First-principles data

Al3Pd2 [P63/mmc]
functional: PET-OMAD-S (machine-learned potential)
E_f: -0.55 eV per atom

Co3AlRu3 [R3m], -3.6% uniaxial strain along [0001], other dimensions held
functional: SevenNet-0 (machine-learned potential)
remark: not the ground state
elastic strain energy: 16.37 meV/atom
tension-positive uniaxial stress: -11.89 GPa

Si6CSn4Ge [P1], -0.5% biaxial strain in the (010) plane
functional: DFT (r2SCAN)
maximum first-shell bond length around tin: 2.646 Å
ε_zz (z normal to the (010) plane): 0.246 %

Co5Ir [P-62m]
functional: r²SCAN+rVV10
calculated energy band gap: 0.00 eV